First-principles data

Within PBE, Cr2OTeCl2 (Pmm2) is found to have a density of states N(E) averaged over approximately EF ± 0.2 eV of 0.559 states/eV per atom, a spin polarization around the Fermi energy of 91.77 % and a largest local magnetic moment (spin contribution) of 4.030 Bohr magnetons.

anti-K2NiF4-type Ba4Sb2O was studied in LDA, where its computed energy gap equals 0.7 eV.